Computed values

formula; symmetry; theory; density of states within about 0.4 eV of the Fermi energy [states/eV per atom]
delafossite PdCoO2; R-3m; r2SCAN meta-GGA; 0.182